Relaxed structures from a DFT study of the gas-phase silylation MoCp2Cl2 + SiH4 → Mo(SiH3)Cp2Cl + HCl

They can include metastable forms and fragments. Learned potentials proposed many of the starting structures.

A free molecule (10 C, 1 Cl, 13 H, 1 Mo and 1 Si atoms, singlet), relaxed in ωB97X-D3(BJ):
26
pbc="F F F"
Mo 0.063 -0.233 0.203
C 2.157 -0.207 1.098
H 2.628 -1.069 1.563
C 2.204 0.169 -0.286
H 2.747 -0.361 -1.064
C 1.487 1.394 -0.461
H 1.362 1.953 -1.386
C 1.021 1.799 0.823
H 0.504 2.728 1.051
C 1.432 0.818 1.763
H 1.161 0.818 2.816
C 0.358 -1.499 -1.613
H 1.327 -1.647 -2.083
C -0.582 -0.475 -1.951
H -0.459 0.305 -2.699
C -1.755 -0.705 -1.176
H -2.687 -0.15 -1.248
C -1.52 -1.841 -0.359
H -2.209 -2.216 0.394
C -0.214 -2.344 -0.605
H 0.232 -3.228 -0.155
Cl -0.927 -0.855 2.362
Si -1.765 1.413 0.684
H -1.564 2.2 1.932
H -1.885 2.428 -0.419
H -3.117 0.803 0.815
